According to DFT (r2SCAN), Y<sub>3</sub>NiGe<sub>3</sub> (yttrium nickel germanide) (C2/m) has an average volume per atom of 20.6 Å³ per atom.
According to DFT (r2SCAN), Ba<sub>3</sub>Ru<sub>2</sub>O<sub>9</sub> (barium ruthenium oxide) (R-3c) has a shear modulus G of 31 GPa and a tensile modulus of 83 GPa.